{"formula": "pyrochlore Mn2In2O7", "xc": "r2SCAN", "largest atomic moment [μB]": 2.55, "magnetisation [T]": 0.61, "lead of parallel spins over the best other order [meV per magnetic atom]": 9}
{"formula": "Ba6 Ir1 O2", "sg": "C2/m", "xc": "r2SCAN", "volume [Å³/atom]": 37.1}